Computed values

C_i at the (101) twin in C54 TiSi₂, one solute atom per 0.80 nm², Miller indices for the setting with short a, intermediate b and long c by r2SCAN (remark: not checked against measurements) → segregation energy at the most stable site, relative to an interstitial site in bulk TiSi₂ (negative = favourable) -1.05 eV
interstitial N at the coincidence interface of C54 TiSi2(001) with bcc Ta(110), most stable interstitial site, one solute atom per 1.18 nm², matched at 6:15 surface cells, rotated by 10.7°, Ta strained by 1.6% and 0.2%, with a the shortest axis and c the longest by r2SCAN (remark: not checked against measurements; an idealized interface, with no sites tried inside the Ta) → E_seg relative to a bulk TiSi₂ interstitial site (negative = bound) -3.31 eV
interstitial C at the metastable form of the coincidence interface of C54 TiSi2(001) with N-terminated TiN(111), one solute atom per 1.38 nm², matched at 7:19 surface cells, rotated by 4.2°, TiN strained by -3.1% and -3.6%, with a the shortest axis and c the longest by PBEsol (remark: not checked against measurements; an idealized interface, with no sites tried inside the TiN; the clean interface may be only metastable) → segregation energy at the most stable site, relative to an interstitial site in bulk TiSi₂ (negative = favourable) -1.90 eV
interstitial H at the coincidence interface of C54 TiSi2(001) with Si-terminated 3C-SiC(111), most stable interstitial site, one solute atom per 0.59 nm², matched at 3:7 surface cells, rotated by 10.7°, SiC strained by 1.6% and 1%, with a the shortest axis and c the longest by r2SCAN (remark: not checked against measurements; an idealized interface, with no sites tried inside the SiC) → E_seg relative to a bulk TiSi₂ interstitial site (negative = bound) -0.29 eV
interstitial O at the coincidence interface of C54 TiSi2(001) with two sheets of graphene, one solute atom per 0.59 nm², matched at 1:4 surface cells, rotated by 0.1°, graphene strained by -2.8% and -3.4%, with a the shortest axis and c the longest by RPBE+D4 (remark: not checked against measurements; an idealized interface, with no sites tried inside the graphene) → segregation energy at the most stable site, relative to an interstitial site in bulk TiSi₂ (negative = favourable) -2.85 eV
interstitial F at the coincidence interface of C54 TiSi2(001) with Ta-terminated WC-type TaN(0001), most stable interstitial site, one solute atom per 1.38 nm², matched at 7:19 surface cells, rotated by 4.2°, TaN strained by -1.2% and -1.8%, with a the shortest axis and c the longest by r2SCAN (remark: not checked against measurements; an idealized interface, with no sites tried inside the TaN; the host has moments that may be an artifact) → E_seg relative to a bulk TiSi₂ interstitial site (negative = bound) -1.98 eV